First-principles data

At the LDA level, ZrIrCo$_4$ (space group F$\bar{4}$3m, #216) shows an enthalpy of formation of -0.28 eV per atom.
According to LDA, ZrPtS$_3$Se (space group Pm, #6) (remark: doubtful: it includes the strain energy of another functional's geometry) has an enthalpy of formation of -0.98 eV per atom.